First-principles data

Q: What does r2SCAN give for a Zn atom (bonded to 4 O; 3.15 Å from the defect) at an O vacancy (charge 0; the missing O was bonded to 1 In and 3 Zn; nearest metals Zn at 1.5 Å, Zn at 2.0 Å, Zn at 2.4 Å, In at 2.5 Å and Zn at 3.1 Å) in amorphous In-Zn oxide (In:Zn = 1:5) (remark: such values missed their lab check; a learned potential made the glass)?
A: The electric quadrupole interaction constant C_Q(⁶⁷Zn) is 32.8 MHz and the η (EFG) is 0.43.

Task: estimate the r²SCAN+rVV10 on rescaled rev-vdW-DF2 geometries result for interstitial P in the subsurface of Al-terminated Al3Ti(110) (1.4 P atoms/nm², most stable site 2.15 to 5 Å deep) (remark: the same calculation in rev-vdW-DF2 missed its lab check on pure metals; metastable, as a structure with a displaced host atom lies over 1 eV lower).
Answer: incorporation energy of P with μ_P = E(PH3) − 3/2 E(H2) (gas-phase molecules, negative when exothermic) 1.12 eV and energy relative to the P adatom 2.04 eV